Formula  System  Functional  Remark  ΔE_sw (switching barrier) [meV per formula unit]
polar orthorhombic (Pca21) Hf0.5Zr0.5O2 with La on 6.25% of the cation sites, Ga on 6.25% of the cation sites and compensating vacancies on 3.12% of the O sites  stress-free, one quasi-random Hf14Zr14La2Ga2O62 cell, lowest unconstrained path found for polarization reversal in 32 formula units  HSE06 on r2SCAN+rVV10 geometries  not checked against measurements; the path passes a structure below both polar states  5.3